Calculations on the ordered PbSnS1.5Se0.5(110) surface in #99 (5.9 Å film) with r2SCAN meta-GGA yield an EA of 2.70 eV.
With r²SCAN+D3(BJ), we obtain for the NbO4Y(010) surface in #13 (16.2 Å film) an IP of 7.35 eV.
Calculations on the (10-10) surface of ZrNiGe in P63mc (14.1 Å film) with HSEsol yield a work function of 4.84 eV.
With MACE-MPA-0 (machine-learned potential), we obtain for Ti3MoCo2 in P4/mmm a shear modulus (VRH average) of 47.49 GPa, a Young's modulus (Voigt–Reuss–Hill average) of 130.0 GPa, an elastic tensor component C11 of 245.9 GPa, an elastic tensor component C12 of 139.4 GPa, an elastic tensor component C13 of 117.7 GPa and an elastic tensor component C33 of 242.5 GPa.
Calculations on AsIrTe in #14 with r2SCAN meta-GGA yield a shortest nearest-neighbor distance of 2.473 angstrom.
Calculations on a neutral Pt-on-Y antisite in CaYPt2 in P4/mmm (32-atom cell) with BEEF-vdW yield a density of electronic states g(E) within roughly 0.4 eV on either side of the Fermi level of 0.391 states/eV per atom.
With OFR2, we obtain for Mo incorporated on the Ru sublattice in IrRuSi2Sr in #119 (1 in 5) a density of electronic states g(E) within roughly 0.4 eV on either side of the Fermi level of 0.432 states/eV per atom.
With MACE-MPA-0 (machine-learned potential), we obtain for BaCdCu4O6 in #12 a θD from the mean sound velocity of 295.5 K.